Simulation summary

compound, space group, system, method, remark, "linear strain dependence of the formation energy under in-plane biaxial tension on (001), defect charge +1, Fermi level pinned at the valence band edge [meV/%]", "lowest slope of formation energy vs. tensile strain among defect orientations, uniaxial stress along [100], charge +1, Fermi level at the valence band maximum [meV/%]", "upper limit over orientations of the formation energy vs. tensile strain slope, uniaxial stress along [100], charge +1, Fermi energy at the valence band edge [meV/%]"
rhombohedral lanthanum aluminium oxide, -, "F_O-Mg_Al, ground-state structure at each charge state q", HSEsol, "rough, as the host's stress is far from linear; the supercell may bias an open shell's anisotropy; not checked against measurements", -194, -40, -29
alpha-quartz silicon(IV) oxide, P3₂21, "S_O-S_O, ground-state structure at each charge state q", r2SCAN, the supercell may bias an open shell's anisotropy; not checked against measurements, -127, -57, -44